First-principles data

Within PBEsol, MoPtPdNi intermetallic [P4mm] is found to have a lattice parameter a of 2.716 Å and a lattice parameter c of 7.452 Å.
the lanthanum platinum germanide La₃Pt₂Ge₄ [C2/m] was studied in r2SCAN, where its lattice parameter a equals 11.47 Å, its b equals 4.344 Å, its lattice parameter c equals 8.571 Å and its conventional unit cell angle β equals 100.7 degrees.
Na₃Ba₃SbBi₂ [P31m] was studied in r2SCAN, where its lattice parameter a equals 8.631 Å and its lattice parameter c equals 5.118 Å.
Within r2SCAN, Ga₂GeO₅ [Pnnm] is found to have a lattice parameter a of 8.119 Å, a b of 8.286 Å and a lattice parameter c of 5.842 Å.